Simulation summary

We ran r²SCAN-D4/SMD//B3LYP-D4 with no outer waters on the aqueous conversion of [Co(HO2)(H2O)5]⁺ (octahedral, quartet, ligand bound by 1 O, protonated at O) to [Co(HO2)(H2O)4]⁺ (trigonal bipyramidal, quartet, ligand bound by 1 O, protonated at O) (balanced by liquid water; ligand, in any protonation state: peroxide) (remark: not checked against measurements) and found that its standard ΔG at 25 °C is 9.0 kJ/mol.

When the aqueous conversion of [TiO(CHO2)(OH)(H2O)3] (distorted octahedral, singlet, ligand bound by 1 carboxyl O) to [TiO(CHO2)(OH)(H2O)2] (square pyramidal, singlet, ligand bound by 1 carboxyl O) (balanced by liquid water; ligand, in any protonation state: formate) is calculated with LC-ωPBE-D3(BJ)/SMD//B3LYP-D4 with no outer waters (remark: not checked against measurements), the standard ΔG at 25 °C is -4.3 kJ/mol.

We ran LC-ωPBE-D3(BJ)/SMD//B3LYP-D4 with no outer waters on the aqueous conversion of [CoF3(OH)(H2O)2]⁻ (octahedral, singlet) to [CoF3(OH)(H2O)]⁻ (trigonal bipyramidal, quintet) (atom balance closed with H2O(liq)) (remark: not checked against measurements; a species may have a lower form) and found that its standard ΔG at 25 °C is -36.6 kJ/mol.

When the aqueous conversion of [Cd(HPO4)(H2O)5] (octahedral, singlet, ligand bound by 1 phosphoryl O, protonated at phosphoryl O) to [Cd(HPO4)(H2O)6] (pentagonal bipyramidal, singlet, ligand bound by 1 phosphoryl OH, protonated at coordinated phosphoryl O) (balanced by liquid water; ligand, in any protonation state: phosphate) is calculated with ωB97M-V/SMD//B3LYP-D4 with 12 explicit outer waters and a learned potential's vibrations (remark: not checked against measurements; unsure by about 10 kJ/mol), the standard ΔG at 25 °C is 28.0 kJ/mol.

We ran r²SCAN-D4/SMD//B3LYP-D4 with no outer waters on the aqueous conversion of [Al(C7H4O3)(H2O)4]⁺ (octahedral, singlet, ligand bound by 1 carboxyl O and 1 phenolic O) to [Al(C7H5O3)(OH)(H2O)3]⁺ (octahedral, singlet, ligand bound by 1 carboxyl O and 1 phenolic O, protonated at carboxyl O) (balanced by liquid water; ligand, in any protonation state: salicylate) (remark: not checked against measurements) and found that its standard ΔG at 25 °C is 15.5 kJ/mol.

When the aqueous conversion of [Bi(NH3)2(OH)(H2O)3]²⁺ (octahedral, singlet) to [Bi(NH3)2(OH)(H2O)4]²⁺ (pentagonal bipyramidal, singlet) (atom balance closed with H2O(liq)) is calculated with ωB97M-V/SMD//B3LYP-D4 with 12 explicit outer waters and a learned potential's vibrations (remark: not checked against measurements; unsure by about 10 kJ/mol), the standard ΔG at 25 °C is 2.0 kJ/mol.

When the aqueous conversion of [Pb(C6H4N3)(H2O)5]⁺ (roughly pentagonal pyramidal, singlet, ligand bound by 1 ring N) to [Pb(C6H4N3)(H2O)4]⁺ (square pyramidal, singlet, ligand bound by 1 ring N) (balanced by liquid water; ligand, in any protonation state: benzotriazole) is calculated with PBE0-D3(BJ)/SMD//B3LYP-D4 with no outer waters (remark: not checked against measurements), the standard ΔG at 25 °C is -12.6 kJ/mol.

We ran LC-ωPBE-D3(BJ)/SMD//B3LYP-D4 with no outer waters on the aqueous conversion of [TiF(OH)4]⁻ (trigonal bipyramidal, singlet) to [TiOF(OH)2(H2O)]⁻ (trigonal bipyramidal, singlet) (atom balance closed with H2O(liq)) (remark: not checked against measurements) and found that its standard ΔG at 25 °C is 6.3 kJ/mol.

We ran PBE0-D3(BJ)/SMD//B3LYP-D4 with no outer waters on the aqueous conversion of [VF4(H2O)2]⁻ (octahedral, triplet) to [VF4(H2O)]⁻ (trigonal bipyramidal, triplet) (atom balance closed with H2O(liq)) (remark: not checked against measurements) and found that its standard ΔG at 25 °C is 3.5 kJ/mol.

We ran LC-ωPBE-D3(BJ)/SMD//B3LYP-D4 with no outer waters on the aqueous conversion of [Zr(C2H4NO2)(OH)3(H2O)] (distorted octahedral, singlet, ligand bound by 1 amine N and 1 carboxyl O) to [Zr(C2H5NO2)(OH)4(H2O)] (octahedral, singlet, ligand bound by 1 carboxyl O, protonated at amine N) (balanced by liquid water; ligand, in any protonation state: glycinate) (remark: not checked against measurements) and found that its standard ΔG at 25 °C is 23.7 kJ/mol.

We ran ωB97M-V/SMD//B3LYP-D4 with 12 explicit outer waters and a learned potential's vibrations on the aqueous conversion of C5H8O2 (singlet, protonated at C) to C5H8O2 (singlet, closed by a hydrogen bond from an acidic OH to another of its oxygens, protonated at carbonyl O) (ligand, in any protonation state: acetylacetonate) (remark: not checked against measurements; unsure by about 10 kJ/mol) and found that its standard ΔG at 25 °C is 12.0 kJ/mol.

We ran ωB97M-V/SMD//B3LYP-D4 with no outer waters on the aqueous conversion of [In(CH4N2S)(H2O)5]³⁺ (octahedral, singlet, ligand bound by 1 S) to [In(CH4N2S)(H2O)6]³⁺ (pentagonal bipyramidal, singlet, ligand bound by 1 S) (balanced by liquid water; ligand, in any protonation state: thiourea) (remark: not checked against measurements) and found that its standard ΔG at 25 °C is 19.5 kJ/mol.